DFT results

crystal	space group	case	theory	result
stannite Cu2ZnSiTe4	I-42m	Sn at the Te position (SnTe), site fraction 1/16	r2SCAN+D3(BJ)-ATM	theoretical gap between filled and empty levels 0.000 eV
monoclinic Br6 Ge2 Pb1	C2/m	2D sheet, 2-layer slab	HISS	ionization potential 7.49 eV
SrAu4Sn	F-43m	neutral Sn-on-Au antisite, 24-atom cell, from the pure elements	MACE-MPA-0 (machine-learned potential)	formation energy 0.28 eV
Zr4GaSnN2	P-6m2	neutral Sn vacancy, 32-atom cell	PBEsol	density of states within about 0.4 eV of the Fermi level 0.461 states/eV per atom